{"compound": "HfNb2Mo3", "space_group": "Amm2", "method": "r2SCAN meta-GGA", "calculated density [g/cm³]": 10.49, "mean distance to the closest neighbouring atom [angstrom]": 2.707, "a [angstrom]": 3.219, "b [angstrom]": 4.722, "unit-cell edge length c [angstrom]": 13.59, "average distance from the Hf site to its 14 nearest neighbors [angstrom]": 3.037}
{"compound": "monoclinic Y2O3", "system": "sheared by +3.38% between the [100] and [010] axes", "method": "DFT (PBEsol)", "minimum optical phonon frequency ω_min at the Γ point (imaginary modes negative) [cm^-1]": 89.49, "mean high-frequency relative permittivity": 4.415, "mean long-wavelength refractive index": 2.101, "expt.": "unstrained Y2O3 (B-type, C2/m): refractive index = 1.97 (at 589 nm, only one index listed); unstrained Y2O3 (Ia-3): electronic permittivity = 3.7 (from n squared)"}
{"compound": "CsScTe2", "space_group": "Ama2", "method": "r2SCAN meta-GGA", "compression modulus [GPa]": 6}
{"compound": "rutile GeO2", "space_group": "P4_2/mnm", "system": "uniaxially strained by -1% along [110]", "method": "rigid-ion Morse (force field)", "elastic strain energy [meV atom⁻¹]": 1.332, "σ_uniaxial (tensile > 0) [GPa]": -4.596}